Computed values

Cl diffusion along the Σ5 (310)[001] symmetric tilt grain boundary in bcc Mo by RPBE (remark: the same calculation in r2SCAN missed its lab check) → relative stability of substitutional Cl (energy above the lowest-energy Cl state there) 0.00 eV, relative energy of the Cl interstitial or interstitialcy, referenced to the most stable Cl state there 0.20 eV